Calculated properties

## Zr₅C₃N₂ [R3̄m]
r2SCAN meta-GGA results
remark: metallic, and in good metals electrons carry most of the heat
electronic thermal conductivity by Wiedemann Franz at 300 K: 55 W/(m K)
bulk over shear modulus: 1.34
longitudinal sound speed: 8.44 km/s
transverse sound speed: 5.16 km/s
mean sound speed: 5.70 km/s
Debye temperature: 727 K
minimum lattice thermal conductivity: 1.9 W/(m K)

## NaTlWF6 [P-31c]
r2SCAN+U results
mean Bader basin volume (Na): 8.4 Å³
mean Bader basin volume (Tl): 32.5 Å³
mean Bader basin volume (W): 11.3 Å³
mean Bader basin volume (F): 17.3 Å³